{"compound": "hexagonal ScAuIn", "space_group": "P63/mmc", "system": "(10-10) surface, 12.4 Å thick", "method": "r2SCAN+SOC", "remark": "doubtful: it includes the strain energy of another functional's geometry", "surface energy [J/m2]": 1.33}
{"compound": "tetragonal Rb2VF2Br4", "space_group": "I4/mmm", "system": "(100) surface, 11.2 Å thick", "method": "GGA-PBEsol", "surface energy [J/m2]": 0.12}
{"compound": "monoclinic CuIn2Se3Cl", "space_group": "Cm", "system": "(010) surface, 10.2 Å thick", "method": "TM", "remark": "doubtful: it includes the strain energy of another functional's geometry", "surface energy [J/m2]": 0.42}
{"compound": "rhombohedral CuAl4", "space_group": "R-3m", "system": "(10-11) surface, 9.7 Å thick", "method": "OFR2", "remark": "doubtful: it includes the strain energy of another functional's geometry", "surface energy [J/m2]": 0.99}
{"compound": "Fr2AgAuCl6", "space_group": "I4/mmm", "system": "(100) surface, 10.9 Å film", "method": "HISS", "remark": "doubtful: it includes the strain energy of another functional's geometry", "surface energy [J/m2]": 0.10}
{"compound": "hexagonal ordered Ta0.5Nb0.5N", "space_group": "P-62m", "system": "(10-10) surface, 10.3 Å thick", "method": "PET-OMat-S (machine-learned potential)", "surface energy [J/m2]": 2.68}
{"compound": "tetragonal Cs2TlVSe4", "space_group": "I-42m", "system": "(100) surface, 12.7 Å thick", "method": "PET-OMAD-S+D3(BJ) (machine-learned potential)", "surface energy [J/m2]": 0.36}
{"compound": "monoclinic VTaO4", "space_group": "P21/c", "system": "(010) surface, 7.0 Å thick", "method": "GAM", "remark": "doubtful: it includes the strain energy of another functional's geometry", "surface energy [J/m2]": 0.96}